First-principles data

According to HSE, a neutral Hf-on-Ni antisite in HfTiNi2Ge4 (space group P4mm) (32-atom cell, from the pure elements) (remark: doubtful: it includes the strain energy of another functional's geometry) has a formation energy of 0.85 eV.
According to r²SCAN, the point defect P(N) (site 1 of 2) in monoclinic ScHf5N6 (space group C2/m, monoclinic) (1 in 18) (remark: doubtful) has a substitution energy of 3.53 eV.
According to LDA, a 2D slab of Hf5Se6Te4 has a work function of 5.13 eV.
According to GGA-PBEsol, hexagonal BaFeO3 has a density of states within about 0.4 eV of the Fermi level of 0.258 states/eV per atom, a spin polarisation near the Fermi level of -55.92 % and a largest spin moment on one atom of 3.419 μB.
According to r²SCAN, a (001) slab of monoclinic VNbO4 (space group P2/c, monoclinic) (7.5 Å film) has a net magnetic moment of 0.33 μB/atom.
At the r²SCAN+rVV10 level, a (11-20) slab of rhombohedral GaAlP2 (space group R-3m, rhombohedral) (5.8 Å film) shows an electron affinity of 4.85 eV.
According to GGA-PBEsol, a (11-20) slab of rhombohedral Na3LaCl6 (space group R-3, rhombohedral) (10.5 Å film) has an electron affinity of 3.06 eV.
At the MACE-MPA-0 (machine-learned potential) level, orthorhombic BaPtZn3 (space group Cmc21, orthorhombic) shows a bulk modulus of 43 GPa.
At the PET-OMat-S (machine-learned potential) level, the point defect Sn(Ga) in tetragonal Fe2CoGa (space group P4/mmm, tetragonal) (1 in 8) shows a substitution energy of 0.90 eV.
At the PET-MAD-S 1.6 (machine-learned potential) level, the point defect Ag(W) in cubic tungstic oxide (WO3) (space group Pm-3m, cubic) (1 in 8) shows a substitution energy of 14.07 eV.
At the WC level, rhombohedral Mg2InCr3S8 (space group R-3m, rhombohedral) (remark: not the ground state) shows a largest spin moment on one atom of 2.903 μB.
According to HSE, a (010) slab of orthorhombic YScInN3 (space group Pmmn, orthorhombic) (4.7 Å film) has a calculated smallest direct gap of 2.566 eV.
At the GGA-PBEsol level, the point defect V(Pt)^0 (11-fold site) in triclinic LaPt5Sb (space group P-1, triclinic) (42-atom cell) shows a density of states within about 0.4 eV of the Fermi level of 0.540 states/eV per atom.
At the LDA level, a (100) slab of orthorhombic Pb2CdS3 (space group Imm2, orthorhombic) (4.2 Å film) shows an electron affinity of 3.60 eV.
At the PBEsol+DMFT level, tetragonal TaNb2CrN2 (space group P4/nmm, tetragonal) shows a largest lasting moment of a d shell in the paramagnet of 0.154 μB, a largest instantaneous moment of a d shell of 1.953 μB and a mass enhancement of the quasiparticles of 1.121.
According to DD-r²SCANH, the point defect Rh(Ag) in chalcopyrite silver indium telluride (1 in 10) (remark: doubtful: the k-mesh, or the interpolation on it, may be too coarse) has a net spin moment of the cell of 4 μB and a largest spin moment on one atom of 1.484 μB.